Computed values

Q: What does DFT-LDA give for the (100) surface of AlTaO4 (space group I-4m2) (5.7 Å film)?
A: The ionization energy is 6.34 eV.

Task: estimate the PBEsol+U result for the (0 1 0) surface plane of HfO4Ti (space group #11) (d_slab = 7.7 Å).
Answer: ionization energy 7.45 eV